Computed values

In-Ga-Zn oxide (amorphous, 5:1:6 metal atomic ratio), In atom (neighbours O at 2.05, 2.08 and 2.10 Å; H at 2.24 Å; nearest metal In at 2.97 Å; 2.11 Å from the defect) at an O vacancy holding one H (charge 0; as H on metal; the missing O was bonded to 2 In and 2 Zn; nearest metals Zn at 1.9 Å, Zn at 2.1 Å, In at 2.1 Å, In at 2.3 Å and In at 3.7 Å); HSE06 on r2SCAN geometries (remark: a learned potential made the glass; this form is never the stable one in HSE06); net s spin on the atom (in its PAW sphere): 0.046 electrons; net p spin on the atom (in its PAW sphere): 0.055 electrons; net d spin on the atom (in its PAW sphere): 0.008 electrons
amorphous GaZnO_x (Ga/Zn = 2/1), O atom (neighbours Ga at 1.91 Å (which has 3 O), Ga at 1.98 Å (4 O), Zn at 2.09 Å (4 O), Zn at 2.28 Å (4 O); 3.56 Å from the defect) at an O vacancy holding one H (charge 0; as H on metal; the missing O was bonded to 2 Ga and 1 Zn; nearest metals Ga at 1.7 Å, Ga at 2.1 Å, Zn at 2.2 Å, Ga at 3.1 Å and Ga at 3.3 Å); LAK on r2SCAN geometries (remark: a learned potential made the glass; it may ionize in a larger cell; this form is never the stable one in HSE06); net s spin on the atom (in its PAW sphere): 0.013 electrons; net p spin on the atom (in its PAW sphere): 0.073 electrons
In-Ga-Zn oxide (amorphous, 1:2:1 metal atomic ratio), O atom (neighbours Ga at 1.92 Å (which has 4 O), Ga at 1.94 Å (4 O), In at 2.34 Å (5 O), In at 2.38 Å (6 O); 3.14 Å from the defect) at an O vacancy holding two H (charge +1; as H2; the missing O was bonded to 1 In, 1 Ga and 1 Zn; nearest metals Ga at 2.0 Å, Zn at 2.0 Å, In at 2.9 Å, Ga at 3.1 Å and Ga at 3.2 Å); HSE06 on r2SCAN geometries (remark: a learned potential made the glass; this form is never the stable one in HSE06); net s spin on the atom (in its PAW sphere): 0.004 electrons; net p spin on the atom (in its PAW sphere): 0.045 electrons
amorphous Ga-Zn oxide (Ga:Zn = 5:1), Ga atom (neighbours O at 1.82, 1.86 and 1.93 Å; nearest metal Ga at 3.13 Å; 1.81 Å from the defect) with the most spin in its sphere at an O vacancy (charge +1; the missing O was bonded to 3 Ga; nearest metals Ga at 1.8 Å, Ga at 2.0 Å, Ga at 2.3 Å, Ga at 3.2 Å and Ga at 3.7 Å); HSE06 on r2SCAN geometries (remark: a learned potential made the glass; this form is never the stable one in HSE06); net s spin on the atom (in its PAW sphere): 0.124 electrons; net p spin on the atom (in its PAW sphere): 0.114 electrons; net d spin on the atom (in its PAW sphere): 0.008 electrons
amorphous InGaZnO$_4$ generated with a cooling rate of 270 K/ps, In atom (neighbours O at 2.07, 2.10, 2.15 and 2.29 Å; nearest metal Zn at 3.16 Å; 2.15 Å from the defect) with the most spin in its sphere at an O vacancy (charge +1; the missing O was bonded to 2 In and 1 Zn; nearest metals Zn at 1.9 Å, In at 2.2 Å, In at 2.5 Å, Zn at 2.8 Å and Zn at 3.1 Å); HSE06 on r2SCAN geometries (remark: a learned potential made the glass; this form is never the stable one in HSE06); net s spin on the atom (in its PAW sphere): 0.113 electrons; net p spin on the atom (in its PAW sphere): 0.067 electrons; net d spin on the atom (in its PAW sphere): 0.007 electrons
amorphous InZnO_x (In/Zn = 5/1), In atom (neighbours O at 2.06, 2.09, 2.13, 2.16 and 2.35 Å; nearest metal In at 3.24 Å; 2.16 Å from the defect) at an O vacancy (charge +1; the missing O was bonded to 3 In; nearest metals In at 1.8 Å, In at 2.0 Å, In at 2.2 Å, In at 3.6 Å and In at 3.6 Å); LAK on r2SCAN geometries (remark: a learned potential made the glass; this form is never the stable one in HSE06); net s spin on the atom (in its PAW sphere): -0.003 electrons; net p spin on the atom (in its PAW sphere): 0.006 electrons; net d spin on the atom (in its PAW sphere): 0.010 electrons
In-Ga-Zn oxide (amorphous, 2:1:3 metal atomic ratio), Zn atom (neighbours O at 1.92, 1.94 and 2.00 Å; nearest metal Ga at 2.86 Å; 3.33 Å from the defect) at an O vacancy holding one H (charge 0; as H on metal; the missing O was bonded to 1 In and 3 Zn; nearest metals Zn at 1.9 Å, Zn at 2.2 Å, In at 2.2 Å, Zn at 2.4 Å and Zn at 3.2 Å); LAK on r2SCAN geometries (remark: a learned potential made the glass; it may ionize in a larger cell; this form is never the stable one in HSE06); net s spin on the atom (in its PAW sphere): 0.016 electrons; net p spin on the atom (in its PAW sphere): 0.029 electrons; net d spin on the atom (in its PAW sphere): 0.018 electrons
amorphous InZnO_x (In/Zn = 1/1), Zn atom (neighbours O at 1.86, 1.93 and 2.12 Å; nearest metal In at 2.89 Å; 1.92 Å from the defect) at an O vacancy (charge +1; the missing O was bonded to 2 In and 2 Zn; nearest metals Zn at 1.9 Å, In at 2.0 Å, In at 2.1 Å, Zn at 2.3 Å and Zn at 3.1 Å); HSE06 on r2SCAN geometries (remark: a learned potential made the glass; it may ionize in a larger cell; this form is never the stable one in HSE06); net s spin on the atom (in its PAW sphere): 0.027 electrons; net p spin on the atom (in its PAW sphere): 0.034 electrons; net d spin on the atom (in its PAW sphere): 0.011 electrons
Ga$_2$O$_3$ in the amorphous state, O atom (neighbours Ga at 1.88 Å (which has 5 O), Ga at 1.91 Å (6 O), Ga at 1.94 Å (4 O); 2.69 Å from the defect) at an O vacancy (charge +1; the missing O was bonded to 3 Ga; nearest metals Ga at 1.7 Å, Ga at 1.7 Å, Ga at 2.5 Å, Ga at 3.1 Å and Ga at 3.1 Å); LAK on r2SCAN geometries (remark: a learned potential made the glass; this form is never the stable one in HSE06); net s spin on the atom (in its PAW sphere): 0.012 electrons; net p spin on the atom (in its PAW sphere): 0.093 electrons
amorphous GaZnO_x (Ga/Zn = 1/1), O atom (neighbours Ga at 1.90 Å (which has 4 O), Ga at 1.91 Å (4 O), Ga at 1.94 Å (3 O); 5.8 Å from the defect) at an O vacancy holding one H (charge 0; as H on metal; the missing O was bonded to 1 Ga and 3 Zn; nearest metals Zn at 2.0 Å, Zn at 2.0 Å, Ga at 2.0 Å, Zn at 2.1 Å and Zn at 3.6 Å); r2SCAN (remark: a learned potential made the glass; this form is never the stable one in HSE06); net s spin on the atom (in its PAW sphere): 0.008 electrons; net p spin on the atom (in its PAW sphere): 0.038 electrons
In-Ga-Zn oxide (amorphous, 2:3:1 metal atomic ratio), In atom (neighbours O at 2.10, 2.11, 2.14, 2.16, 2.31 and 2.37 Å; nearest metal In at 2.99 Å; 4.02 Å from the defect) at an O vacancy holding one H (charge 0; as H on metal; the missing O was bonded to 2 In, 1 Ga and 1 Zn; nearest metals In at 1.9 Å, In at 2.0 Å, In at 2.6 Å, In at 2.8 Å and Ga at 3.4 Å); r2SCAN (remark: a learned potential made the glass; this form is never the stable one in HSE06); net s spin on the atom (in its PAW sphere): 0.002 electrons; net p spin on the atom (in its PAW sphere): 0.000 electrons; net d spin on the atom (in its PAW sphere): 0.000 electrons
amorphous InGaO_x (In/Ga = 2/1), O atom (neighbours Ga at 1.89 Å (which has 5 O), In at 2.11 Å (4 O), In at 2.23 Å (6 O); 2.55 Å from the defect) at an O vacancy (charge +1; the missing O was bonded to 4 In; nearest metals In at 2.1 Å, In at 2.1 Å, In at 2.4 Å, In at 2.4 Å and Ga at 3.8 Å); HSE06 on r2SCAN geometries (remark: a learned potential made the glass; it may ionize in a larger cell); net s spin on the atom (in its PAW sphere): 0.007 electrons; net p spin on the atom (in its PAW sphere): 0.052 electrons
In-Ga-Zn oxide (amorphous, 3:1:2 metal atomic ratio), O atom (neighbours Ga at 1.91 Å (which has 4 O), Zn at 2.05 Å (4 O), Zn at 2.09 Å (4 O), In at 2.22 Å (4 O); 3.13 Å from the defect) at an O vacancy (charge +1; the missing O was bonded to 2 In and 1 Ga; nearest metals Ga at 1.7 Å, In at 2.1 Å, In at 2.4 Å, Ga at 3.4 Å and Zn at 3.5 Å); HSE06 on r2SCAN geometries (remark: a learned potential made the glass; this form is never the stable one in HSE06); net s spin on the atom (in its PAW sphere): 0.006 electrons; net p spin on the atom (in its PAW sphere): 0.040 electrons
amorphous In-Ga-Zn oxide (In:Ga:Zn = 1:3:2), In atom (neighbours O at 2.18, 2.19, 2.20, 2.21, 2.24 and 2.31 Å; nearest metal In at 3.27 Å; 4.57 Å from the defect) at an O vacancy holding two H (charge +1; as one H on metal and a hydroxyl; the missing O was bonded to 2 Ga and 2 Zn; nearest metals Zn at 1.7 Å, Ga at 1.9 Å, Ga at 2.3 Å, Zn at 2.5 Å and Ga at 3.4 Å); r2SCAN (remark: a learned potential made the glass; it may ionize in a larger cell; this form is never the stable one in HSE06); net s spin on the atom (in its PAW sphere): 0.010 electrons; net p spin on the atom (in its PAW sphere): 0.002 electrons; net d spin on the atom (in its PAW sphere): 0.001 electrons
In-Ga-Zn oxide (amorphous, 3:1:1 metal atomic ratio), O atom (neighbours Ga at 1.86 Å (which has 4 O), Ga at 1.91 Å (3 O), In at 2.07 Å (5 O); 2.64 Å from the defect) at an O vacancy holding one H (charge 0; as H on metal; the missing O was bonded to 3 In and 1 Ga; nearest metals Ga at 1.6 Å, In at 2.3 Å, In at 2.5 Å, In at 3.6 Å and Ga at 3.8 Å); r2SCAN (remark: a learned potential made the glass; it may ionize in a larger cell; this form is never the stable one in HSE06); net s spin on the atom (in its PAW sphere): 0.014 electrons; net p spin on the atom (in its PAW sphere): 0.048 electrons
amorphous GaZnO_x (Ga/Zn = 1/5), O atom (neighbours Ga at 1.85 Å (which has 4 O), Zn at 1.97 Å (4 O), Zn at 2.00 Å (3 O), Zn at 2.41 Å (5 O); 3.09 Å from the defect) at an O vacancy (charge +1; the missing O was bonded to 4 Zn; nearest metals Zn at 1.5 Å, Zn at 2.0 Å, Zn at 2.0 Å, Zn at 2.9 Å and Zn at 3.5 Å); r2SCAN (remark: a learned potential made the glass; this form is never the stable one in HSE06); net s spin on the atom (in its PAW sphere): 0.002 electrons; net p spin on the atom (in its PAW sphere): 0.037 electrons